Computed values

The initial uptake of Si2Cl6 after the inhibitor butanethiol (100 Pa; a layer with a one-molecule gap in each cell wherever it stays) on bare Cu(111) versus methylated amorphous SiO2 (a model of SiOCH), with 2.8 Si-CH3 and 1.4 OH per nm² (precursor at 10 Pa) was studied in transition-state theory on r2SCAN+rVV10 (no better than guessing on published processes) (remark: this method missed its lab check on sticking probabilities; first steps on ideal surfaces, not a film's selectivity; one patch of a glass that a learned potential made; the limits are for a further step that takes 1 s or no time; the slab may have a lower form; this approach missed its lab check on selectivity), where its log10 uptake-rate ratio, Cu(111) over SiOCH, at 250 °C (lower bound) equals -10.7 and its upper limit of log10(R_Cu(111)/R_SiOCH) for uptake at 250 °C equals -5.0.